- Cs2F7Pa [C2/c]: HSE06, on the structure from r²SCAN, of the electrons alone, at long wavelengths birefringence at the HSE06 level 0.007, index of refraction calculated with HSE06 1.549
- Ga2Se5 [C2/m]: HSE06, on the structure from r²SCAN+rVV10, of the electrons alone, at long wavelengths birefringence at the HSE06 level 1.205, index of refraction calculated with HSE06 2.962
- K2W2O7 [P21/c]: HSE06, on the structure from r²SCAN, of the electrons alone, at long wavelengths birefringence at the HSE06 level 0.227, index of refraction calculated with HSE06 1.898
- BiAsO4 [P21/c]: HSE06, on the structure from r²SCAN, of the electrons alone, at long wavelengths birefringence at the HSE06 level 0.071, index of refraction calculated with HSE06 2.082 [experiment: refractive index 2.2 (rooseveltite, at 589 nm)]
- BaO5Zr2 [Cmcm]: HSE06, on the structure from r²SCAN, of the electrons alone, at long wavelengths birefringence at the HSE06 level 0.035, index of refraction calculated with HSE06 1.964
- α-AgSbS2 [C2/c]: HSE06, on the structure from r²SCAN+rVV10, of the electrons alone, at long wavelengths birefringence at the HSE06 level 0.365, index of refraction calculated with HSE06 2.895 [experiment: size of the birefringence 0.45 (miargyrite, at 589 nm)]
- α-Gd2Mo3O12: HSE06, on the structure from r²SCAN, of the electrons alone, at long wavelengths birefringence at the HSE06 level 0.049, index of refraction calculated with HSE06 1.970 [experiment: Gd2Mo3O12 (phase not stated): refractive index 1.901 (single crystal, at 633 nm, along c, mm2 phase)]
- KCuZrS3 [Cmcm]: HSE06, on the structure from r²SCAN, of the electrons alone, at long wavelengths birefringence at the HSE06 level 0.721, index of refraction calculated with HSE06 2.508
- MoSe16W7 [P-6m2]: HSE06, on the structure from r²SCAN+rVV10, of the electrons alone, at long wavelengths birefringence at the HSE06 level 1.290, index of refraction calculated with HSE06 3.390
- CdClHgP [Pna21]: HSE06, on the structure from r²SCAN+rVV10, of the electrons alone, at long wavelengths birefringence at the HSE06 level 0.129, index of refraction calculated with HSE06 2.183
- O2Sc [C2/m]: HSE06, on the structure from r²SCAN, of the electrons alone, at long wavelengths birefringence at the HSE06 level 0.176, index of refraction calculated with HSE06 2.022
- In2Te5 [C2/m]: HSE06, on the structure from r²SCAN+rVV10, of the electrons alone, at long wavelengths birefringence at the HSE06 level 1.108, index of refraction calculated with HSE06 3.427
- CaF2 [Fm-3m]: HSE06, on the structure from r²SCAN, of the electrons alone, at long wavelengths birefringence at the HSE06 level 0.000, index of refraction calculated with HSE06 1.455 [experiment: refractive index 1.43 (fluorite, at 1000 nm); CaF2 (Fm-3m): size of the birefringence 0.0025 (evaporated film, from columnar microstructure, optic axis normal to film)]
- ZnMoO4 [P2/c]: HSE06, on the structure from r²SCAN, of the electrons alone, at long wavelengths birefringence at the HSE06 level 0.199, index of refraction calculated with HSE06 2.222
- GdLiO2 [Pnma]: HSE06, on the structure from r²SCAN, of the electrons alone, at long wavelengths birefringence at the HSE06 level 0.112, index of refraction calculated with HSE06 1.875
- CrN2 [P63/mmc]: HSE06, on the structure from r²SCAN, of the electrons alone, at long wavelengths birefringence at the HSE06 level 0.809, index of refraction calculated with HSE06 5.000
- wolframite-type O4ScTa: HSE06, on the structure from r²SCAN, of the electrons alone, at long wavelengths birefringence at the HSE06 level 0.089, index of refraction calculated with HSE06 2.078
- CdSn3Nb2O9 [Cm]: HSE06, on the structure from r²SCAN, of the electrons alone, at long wavelengths birefringence at the HSE06 level 0.118, index of refraction calculated with HSE06 2.217
- CaCrO4 [I41/amd]: HSE06, on the structure from r²SCAN, of the electrons alone, at long wavelengths birefringence at the HSE06 level 0.098, index of refraction calculated with HSE06 1.805
- TaBO4 [I41/amd]: HSE06, on the structure from r²SCAN, of the electrons alone, at long wavelengths birefringence at the HSE06 level 0.017, index of refraction calculated with HSE06 2.117
- HfLi2O3 [Cmmm]: HSE06, on the structure from r²SCAN, of the electrons alone, at long wavelengths birefringence at the HSE06 level 0.227, index of refraction calculated with HSE06 1.839
- CdAlSbS [R3m]: HSE06, on the structure from r²SCAN+rVV10, of the electrons alone, at long wavelengths birefringence at the HSE06 level 0.057, index of refraction calculated with HSE06 2.703
- CsS2Sb [P21/c]: HSE06, on the structure from r²SCAN+rVV10, of the electrons alone, at long wavelengths birefringence at the HSE06 level 0.416, index of refraction calculated with HSE06 2.254
- BaSn2O3 [C2/c]: HSE06, on the structure from r²SCAN+rVV10, of the electrons alone, at long wavelengths birefringence at the HSE06 level 0.143, index of refraction calculated with HSE06 2.294